DFT results

Task: estimate the DFT (LDA) result for orthorhombic CaZnO2 (No. 59).
Answer: calculated minimum direct energy gap 2.820 eV

Task: estimate the evGW0@PBEsol result for trigonal ordered In0.875Ga0.125Se0.5S0.5 (No. 156).
Answer: calculated minimum direct energy gap 1.401 eV